First-principles data

crystal  system  method  remark  bond length d(N-H) [Å]  bond length d(N-Si) [Å]  substrate–adsorbate bond distance d(N–Ga) [Å]
amorphous Si3N4 surface with 4.3 NH2 and 4.3 NH groups per nm²  surface N atom (bonded to 2 H and Si, and to Ga of the adsorbate; 0.9 Å below the adsorbate-free surface's top heavy atom) beside intact adsorbed GaMe3, coverage 0.86 per nm²  r2SCAN+rVV10  one small patch, and a learned potential made the glass; the surface is metastable, as it has a lower form  1.02  1.80  2.15